DFT results

crystal & symmetry & system & functional & result \\
\hline
hexagonal tantalum vanadium nitride TaVN$_{2}$ & P-6 & - & PBEsol & lattice constant a 5.040 Å; lattice constant c 5.633 Å; density 10.45 g/cm³; mean distance to the nearest neighbour 1.975 Å; mean distance from Ta to its 6 nearest neighbours 2.127 Å \\
orthorhombic intermetallic InSn & Cmme & - & PBE & lattice constant a 4.569 Å; lattice constant b 4.634 Å; lattice constant c 10.56 Å; density 6.936 g/cm³; mean distance to the nearest neighbour 3.254 Å; shortest distance between two atoms 3.254 Å \\
trigonal lead silicide PbSi$_{5}$ & P3m1 & antimony atom occupying a lead lattice site, 1 out of 4 & PBEsol & lattice constant a 3.987 Å; lattice constant c 9.809 Å; mean distance from the doped site to its 4 nearest neighbours 2.567 Å; change in volume per atom -0.890 % \\
monoclinic hafnium zirconium oxide HfZrO$_{4}$ & Pc & - & PBEsol & lattice constant a 5.048 Å; lattice constant b 5.026 Å; lattice constant c 5.231 Å; density 8.351 g/cm³; mean distance to the nearest neighbour 2.060 Å; β of the conventional cell 90.19 ° \\
cubic intermetallic MgIn$_{3}$ & Pm-3m & zinc atom occupying a magnesium lattice site, 1 out of 8 & PBE & lattice constant a 4.657 Å; mean distance from the doped site to its 12 nearest neighbours 3.265 Å; change in volume per atom -0.246 % \\
cubic Cu$_{4}$OS & P-43m & - & PBEsol & lattice constant a 4.529 Å; density 5.402 g/cm³; mean distance to the nearest neighbour 1.875 Å; shortest distance between two atoms 1.833 Å \\
tungsten molybdenum sulfide WMoS$_{4}$ & - & atomically thin sheet & PBEsol & lattice constant a 3.144 Å; lattice constant b 5.445 Å; height between the outermost atoms 3.126 Å \\
body-centered cubic Li & - & substitutional yttrium impurity, 1 out of 54 & PBE & lattice constant a 3.444 Å; mean distance from the doped site to its 8 nearest neighbours 3.193 Å; change in volume per atom 1.085 % \\